Compound  Case  Theory  Remark  Result
monoclinic hafnia  H–N defect pair (H_i–N_O), charge state +1, total spin 1/2, O site with CN = 3 (avg. O–Hf 2.08 Å), point group ≈ C1  r2SCAN on HSE06 geometries  this charge is never the stable one  net spin on all the H atoms 0.04 electrons; net spin on all the Hf atoms 0.00 electrons; net spin on all the N atoms 0.69 electrons; net spin on all the O atoms 0.27 electrons
α-cristobalite SiO2(101) (4.9 single silanols/nm²)  ordered monolayer of the silanetriol C6H8O3Si (O-H* + R-Si(OH)3 → O-Si(OH)2R* + H2O, R = phenyl), 4.9 × 10¹⁴ molecules/cm², 2 per cell  r2SCAN+rVV10 on rev-vdW-DF2 geometries  this kind of calculation missed its lab check; such changes were mostly too negative; the silanes aren't cross-linked; includes a rearrangement of the surface  change in work function on coating (the step in the vacuum level, with no band bending) -0.55 eV